Formula; Case; Method; Remark; Initial-state In 1s core-level binding energy shift relative to the In average in the defect-free film [eV]; In 1s BE shift (initial state only, same atom, defective minus pristine) [eV]
a-InGaZnO4 at a low density of 4.75 g/cm³; "In atom (bonded to 5 O; 3.02 Å from the defect) at an O vacancy holding one H (charge +1; as H on metal; the missing O was bonded to 3 In; nearest metals In at 2.2 Å, In at 2.2 Å, In at 3.0 Å, Zn at 3.2 Å and In at 3.7 Å)"; r2SCAN; "not checked against measurements; a learned potential made the glass; without the cell's charged background, about 0.2 eV higher per unit of positive charge; with the core hole its sign may differ"; 0.24; 0.22